Computed values

With r²SCAN, we obtain for an In atom (bonded to 5 O; to 4 O without the defect; 2.72 Å from the defect) at interstitial H (charge +1; as a hydroxyl; nearest metals Ga at 2.5 Å, Zn at 2.6 Å, Zn at 2.7 Å, In at 2.7 Å and Zn at 3.1 Å) in amorphous InGaZnO4 (remark: such values missed their lab check, which had only other elements; a learned potential made the glass) a quadrupole coupling constant C_Q of ¹¹⁵In of -376 MHz and an electric field gradient asymmetry parameter of 0.50.